r2SCAN + Boltzmann transport with a constant mean free path predicts that Ba3Pb5 (Cmcm) (r2SCAN structure, axes b < a < c) (remark: this method missed its lab check; the bands' parts of the mean Hall coefficient nearly cancel, so unequal scattering could change even its sign) has an ordinary weak-field Hall coefficient at 295 K (negative if electron-like) (field along a) of 2.43 ×10⁻¹⁰ m³/C, an ordinary weak-field Hall coefficient at 295 K (negative if electron-like) (field along b) of 7.51 ×10⁻¹⁰ m³/C, an ordinary weak-field Hall coefficient at 295 K (negative if electron-like) (field along c) of -4.33 ×10⁻¹⁰ m³/C and an ordinary weak-field Hall coefficient at 295 K (negative if electron-like) (averaged over directions) of 1.87 ×10⁻¹⁰ m³/C.
DFT-r2SCAN predicts that Al_C in Mo2C (Pbcn, No. 60) has a Bader charge of Al of 1.27 e, a magnetic moment of Al of 0.0 μB, a relaxation volume of 13.5 Å³ and a shortest Al-Mo distance of 2.30 Å.
PBE0-D3(BJ) predicts that the gas-phase reaction Pb(OH)3 → Pb(OH)2 + OH (remark: not checked against measurements) has a bond dissociation enthalpy at 298 K of 93.3 kJ/mol and a reaction entropy at 298 K and 1 bar of 122 J/(mol K).
r2SCAN+rVV10 gives a single Cu adatom at a close-packed step, with Zn in every second site of its edge, of Cu(100) (remark: this method missed its lab check on barriers; the added element's arrangement is assumed) a hopping barrier on the upper terrace of 0.625 eV, a hopping barrier along the step's foot of 0.404 eV, a barrier for descending the step by a hop, from its upper edge of 0.883 eV, a Ehrlich-Schwoebel barrier by a hop (descent saddle less terrace saddle) of 0.367 eV, a barrier for descending the step by exchange, from its upper edge of 0.392 eV and a Ehrlich-Schwoebel barrier by exchange (descent saddle less terrace saddle) of -0.124 eV.
B2GP-PLYP-D3(BJ)//ωB97X-D3(BJ) predicts that the gas-phase dissociation HfCp2Cl → HfCp2 + Cl (remark: not checked against measurements; a ground state's spin is unsure) has a bond dissociation energy at 0 K of 5.50 eV.
optB88-vdW//rev-vdW-DF2 gives dissociation of adsorbed CH3I into adsorbed CH3 and an adsorbed I atom on Si-terminated PtSi(011) (axes b < a < c) (remark: not checked against measurements) a reaction energy (each species adsorbed separately) of -2.28 eV.
HSE06 (relaxed in HSE06) predicts that substitutional N at the O site in a-InGaZnO with In:Ga:Zn = 1:3:2 (where the host O had one 1.87 Å bond to Ga and two bonds to In of 2.07 and 2.07 Å) (remark: a learned potential made the glass; not checked against measurements, and a related check on crystals missed; one site in one model) has a reaction energy of filling the O vacancy (negative if favourable) (from ½N2, charge 0 when empty and -1 when filled, Fermi level at the conduction band minimum) of 0.85 eV and a reaction energy of filling the O vacancy (negative if favourable) (from ½N2, charge +2 when empty and -1 when filled, Fermi level at the conduction band minimum) of -0.77 eV.
DD-RSH-CAM predicts that interstitial O in zinc-blende BP (F-43m) has a distance from the O atom to its nearest neighbour, B (charge 0) of 1.38 Å.
r2SCAN+rVV10 on rescaled rev-vdW-DF2 geometries gives Pt in place of one Ni atom 4.0 Å below the Ni/Si-terminated NiSi(111) surface (axes b < a < c) (remark: the same calculation in rev-vdW-DF2 missed its lab check on pure metals) a substitution energy (Pt taken from solid Pt, Ni returned to ferromagnetic solid Ni) of -0.26 eV.
rev-vdW-DF2 predicts that the reaction AlH3Cl* + NiCl* → AlH2Cl* + NiHCl* on Al/Ni-terminated NiAl(110) (remark: this method puts whole depositions too far uphill) has a reaction energy (each species adsorbed separately) of -0.23 eV.
scalar-relativistic r2SCAN predicts that a free pair of neutral carbon and krypton atoms (lowest electronic state found, head-on collision, vs. center-of-mass energy) (remark: not checked against measurements) has a distance of closest approach (at 1 eV) of 1.792 Å, a distance of closest approach (at 3 eV) of 1.573 Å, a distance of closest approach (at 10 eV) of 1.315 Å, a distance of closest approach (at 30 eV) of 1.083 Å, a distance of closest approach (at 100 eV) of 0.829 Å and a distance of closest approach (at 300 eV) of 0.592 Å.
rev-vdW-DF2 predicts that CH3C(CH2)O adsorbed on the Ru(10-15) surface has a net Bader charge on the adsorbate of -0.46 e, a work function change on adsorption (one adsorbate per 1.35 nm²) of -0.19 eV and a highest harmonic wavenumber of the adsorbate of 3099 cm-1.
TASK gives CaCu5-type LaCu5 (remark: not checked against measurements) a product ρλ of resistivity and mean free path (constant mean free path, along a) of 13.7 ×10⁻¹⁶ Ω m², a product ρλ of resistivity and mean free path (constant mean free path, along c) of 6.46 ×10⁻¹⁶ Ω m² and a product ρλ of resistivity and mean free path (constant mean free path, averaged over directions) of 9.98 ×10⁻¹⁶ Ω m².
DFT-HSE06 gives the Ge_Al–V_O pair in α-Al2O3 (charge -2, spin 1/2, about C1 symmetry, nucleus: Al with 5 O at 1.78 to 2.19 Å, 2.36 Å from the atom with the most spin) a quadrupole coupling eQVzz/h of ²⁷Al of -13.2 MHz, a field-gradient asymmetry η of 0.62, a net spin on the atom (in its Voronoi cell) of 0.052 electrons, a net s spin on the atom (in its PAW sphere) of 0.011 electrons, a net p spin on the atom (in its PAW sphere) of 0.012 electrons and a net d spin on the atom (in its PAW sphere) of 0.004 electrons.
optB88-vdW//rev-vdW-DF2 gives atomic Cl adsorbed on Si-terminated tetragonal MoSi2(112) precovered with 9.7 F per nm² (1.24 nm² cell) (remark: the same calculation in rev-vdW-DF2 missed its lab check on clean surfaces; the surface itself rearranges; the layer rearranges into a higher form than its reference, and a lower one may exist; may include a further rebuilding of the surface) an adsorption energy (negative if bound) of -3.00 eV and a change in adsorption energy from the clean surface (positive if weaker) of 0.76 eV.
r2SCAN ΔSCF on HSE06 geometries gives an O atom (bonded to 2 Si at 1.60 to 1.64 Å with an angle of 129°; 0.8 Å into the amorphous SiO2 from the interface at the Si face (0001) of 4H-SiC) in a stack of model 2 of a 4H-SiC slab with SiO2-covered polar surfaces (remark: atoms' shifts narrowly missed their lab check; one small model of the interface) a core-level O 1s binding-energy shift (relative to the mean line inside the amorphous SiO2) of -0.82 eV.